First-principles data

gas-phase dissociative electron attachment e⁻ + ZrF(NMe2)2 → ZrF(NMe2)⁻ + NMe2 by ωB97M-V//ωB97X-D3(BJ) (remark: not checked against measurements) → 0 K thermochemical threshold energy 3.30 eV